Computed values

crystal; space group; system; theory; remark; result
monoclinic PbAgAsS₃; P2₁/c, No. 14; vacant sulfur site (VS), Wyck. 4e, frac. coords 0.28 0.05 0.16, defect's lowest-energy growth limit; r2SCAN with HSE06 band edges; further charges may be stable; "formation energy with Fermi level at valence band top (charge +2) -0.53 eV; formation energy with Fermi level at valence band top (charge +1) 0.44 eV; formation energy with Fermi level at valence band top (charge 0) 1.08 eV"
tetragonal AlAg₂BS₄; I-4, No. 82; vacant aluminum site (VAl); r2SCAN with HSE06 band edges; -; "unpaired electrons (charge +1) 0.00; unpaired electrons (charge 0) 1; unpaired electrons (charge -1) 0.00; unpaired electrons (charge -2) 1; unpaired electrons (charge -3) 0.00"
anatase (titanium dioxide); -; interstitial nitrogen (Nᵢ); r2SCAN with HSE06 band edges; -; emission width at 300 K (hole capture at charge -1) 0.66 eV
tetragonal lithium calcium germanate; I-42m, No. 121; germanium-on-lithium antisite (GeLi), optimal growth conditions for forming the defect; r2SCAN with HSE06 band edges; -; formation energy with Fermi level at valence band top (charge -3) 19.95 eV
triclinic EuGeS₃; P-1, No. 2; (001) face, terminated by 3 S over Eu; r2SCAN+rVV10; -; outer atoms move out from slab middle (S) 0.02 Å
monoclinic Nb₃CuO₈; P2₁/c, No. 14; copper-on-niobium antisite (CuNb), at (0.25, 0.75, 0.42) on a 4e lattice site; r2SCAN with HSE06 band edges; further charges may be stable; "zero phonon line (hole capture at charge -4) 1.05 eV; relaxation energy (hole capture at charge -4) 0.21 eV; mean phonon energy (hole capture at charge -4) 43 meV; lower bound on the Huang Rhys factor (hole capture at charge -4) 5.0; classical barrier to nonradiative capture (hole capture at charge -4) 0.83 eV; emission peak if radiative (hole capture at charge -4) 0.84 eV"
moganite (silica); -; substitutional carbon on the oxygen site (CO), 8f lattice site located at 0.21, 0.43, 0.69; r2SCAN with HSE06 band edges; further charges may be stable; emission width at 300 K (hole capture at charge -1) 0.79 eV
tetragonal BeCd₃S₄; I-42m, No. 121; (001) face, terminated by half a plane of Cd over 2 S, from the bulk band edges; DFT-r2SCAN; -; electron affinity 3.57 eV
ternary skutterudite Rh2Ge3Se3; R-3; O on Se's site, site 18f at 0.05 0.6 0.6, in the growth that favours it most; r2SCAN with HSE06 band edges; -; "formation energy with Fermi level at valence band top (charge 0) 1.83 eV; formation energy with Fermi level at valence band top (charge -3) 4.87 eV; formation energy with Fermi level at valence band top (charge -4) 6.16 eV"
CoSbS3; Pnma; Co on Sb's site; r2SCAN with HSE06 band edges; -; "zero phonon line (electron capture at charge 0) 0.55 eV; relaxation energy (electron capture at charge 0) 0.32 eV; mean phonon energy (electron capture at charge 0) 19 meV; classical barrier to nonradiative capture (electron capture at charge 0) 0.04 eV"
hexagonal potassium hexafluorogermanate; P6₃mc, No. 186; (10-10) face, terminated by half a plane of K over F, from the bulk band edges; DFT-r2SCAN; -; ionization potential 8.03 eV
B33 PtZr; -; platinum vacancy diffusion, path: the easiest; r2SCAN on a learned potential's paths; -; migration barrier 1.80 eV